Calculated properties

formula, space group, lab value, theory, enthalpy of formation [eV atom⁻¹]
Sr3GdAl8, R3m, -, DFT (r2SCAN), -0.3
monoclinic BiO4Sc, "P2/c, #13", -, DFT (r2SCAN), -2.1
dolomite-type B2MgO6Sn, -, -, DFT (r2SCAN), -2.5
orthorhombic Ca2Se4Si, "Pnma, #62", -, DFT (r2SCAN), -1.6
rhombohedral K2O6S2Zn, "R-3m, #166", -, DFT (r2SCAN), -1.7
tetragonal F8LaPa, "P422, #89", -, DFT (r2SCAN), -4.2
cubic AsBaK, "F-43m, #216", -, DFT (r2SCAN), -1.0
rhombohedral AlGaLa2O6, "R-3, #148", -, DFT (r2SCAN), -3.3
orthorhombic Ba3NP, "Pnma, #62", -, r2SCAN+rVV10, -1.0
tetragonal GaHfSb, "I4/mmm, #139", -, DFT (r2SCAN), -0.4
monoclinic HMoO5Rb3, "C2, #5", -, DFT (r2SCAN), -2.0
rhombohedral Ac2SnTe, "R-3m, #166", -, DFT (r2SCAN), -1.4
tetragonal CoGe3U, "I4mm, #107", -, DFT (r2SCAN), -0.3
orthorhombic gadolinium molybdate, -, -, DFT (r2SCAN), -2.7
orthorhombic BiLiO2, "Ibam, #72", -, r2SCAN+D4, -1.6
monoclinic BeF6Pb, "P21/c, #14", -, DFT (r2SCAN), -2.5
rhombohedral Ca2GePd3, "R-3m, #166", -, DFT (r2SCAN), -0.8
rhombohedral B2HfO6Sr, "R-3, #148", -, r2SCAN+rVV10, -3.2
tetragonal AcGeNi, "P4/nmm, #129", -, r2SCAN+rVV10, -0.6
magnesium aluminate spinel, "Fd-3m, #227", "formation enthalpy = -553.1 kcal/mol (spinel, 298.15 K, equilibrium)", DFT (r2SCAN), -3.3
hexagonal InS4Sc2Tl, "P-6m2, #187", -, r2SCAN+rVV10, -1.5
trigonal Y2O2(CN2) (yttrium oxycyanamide), "P-3m1, #164", -, DFT (r2SCAN), -2.4
rhombohedral Al8Ba3Mg, "R-3m, #166", -, DFT (r2SCAN), -0.2
tetragonal As4CsNi4Y, "P4/nmm, #129", -, DFT (r2SCAN), -0.6